Calculated properties

transition-state theory on ωB97M-V//r2SCAN+rVV10 gives the reaction BuCHCH2 → C6H12(CH3)* (in which the surface's Si-C bond parts, with what it took from the surface in brackets; BuCHCH2 = 1-hexene) on methylated amorphous SiO2 (a model of SiOCH), with 2.8 Si-CH3 and 1.4 OH per nm² (1.45 nm² cell, gas at 10 Pa) (remark: r2SCAN+rVV10 missed its lab check on sticking probabilities; one patch of a glass that a learned potential made; the slab may have a lower form; with estimated vibrations) a log10 of the net rate per site in s⁻¹ at 150 °C, ignoring competing reactions of -38.8, a log10 of the net rate per site in s⁻¹ at 250 °C, ignoring competing reactions of -31.7, a log10 of the net rate per site in s⁻¹ at 350 °C, ignoring competing reactions of -26.8 and a log10 of the net rate per site in s⁻¹ at 450 °C, ignoring competing reactions of -23.2.